First-principles data

r²SCAN+rVV10 shifted to the HSE06 gap run on monoclinic K2Tl2P2S6 (C2/m) finished: long-wavelength limit of the optical refractive index n_∞ = 2.24, optical permittivity ε_opt = 5.04, 589 nm refractive index = 2.36, Δn(λ → ∞) = 0.138, Δn(589 nm) = 0.176, Abbe coefficient = 14
r²SCAN shifted to the HSE06 gap run on CaAl4Si2O11 (Cc) finished: long-wavelength limit of the optical refractive index n_∞ = 1.74, optical permittivity ε_opt = 3.02, 589 nm refractive index = 1.75, Δn(λ → ∞) = 0.022, Δn(589 nm) = 0.022, Abbe coefficient = 81
r²SCAN+rVV10 shifted to the HSE06 gap run on C16H16BrNO2 (P-1) finished: long-wavelength limit of the optical refractive index n_∞ = 1.77, optical permittivity ε_opt = 3.12, 589 nm refractive index = 1.80, Δn(λ → ∞) = 0.211, Δn(589 nm) = 0.241, Abbe coefficient = 28
r²SCAN+rVV10 shifted to the HSE06 gap run on triclinic C4H8ClN5 (P-1) finished: long-wavelength limit of the optical refractive index n_∞ = 1.74, optical permittivity ε_opt = 3.01, 589 nm refractive index = 1.77, Δn(λ → ∞) = 0.380, Δn(589 nm) = 0.415, Abbe coefficient = 31
r²SCAN+rVV10 shifted to the HSE06 gap run on tetragonal Cs2Hg2MnCl4 (I4/mmm) finished: long-wavelength limit of the optical refractive index n_∞ = 2.05, optical permittivity ε_opt = 4.22, 589 nm refractive index = 2.19, Δn(λ → ∞) = 0.252, Δn(589 nm) = 0.390, direct absorption onset at α = 1 μm⁻¹ = 2.75 eV
r²SCAN+U+rVV10 shifted to the HSE06 gap run on monoclinic Cs2WBr4Cl2 (C2/m) finished: long-wavelength limit of the optical refractive index n_∞ = 2.00, optical permittivity ε_opt = 4.02, 589 nm refractive index = 2.19, Δn(λ → ∞) = 0.028, Δn(589 nm) = 0.161, direct absorption onset at α = 1 μm⁻¹ = 1.54 eV
r²SCAN shifted to the HSE06 gap run on orthorhombic IrAsS (Pmn2_1) finished: long-wavelength limit of the optical refractive index n_∞ = 3.53, optical permittivity ε_opt = 12.5, 589 nm refractive index = 4.00, Δn(λ → ∞) = 0.046, Δn(589 nm) = 0.136, direct absorption onset at α = 1 μm⁻¹ = 2.33 eV
r²SCAN shifted to the HSE06 gap run on monoclinic Na2Rh2ZrO6 (C2/m) finished: long-wavelength limit of the optical refractive index n_∞ = 2.14, optical permittivity ε_opt = 4.57, 589 nm refractive index = 2.21, Δn(λ → ∞) = 0.285, Δn(589 nm) = 0.327, Abbe coefficient = 21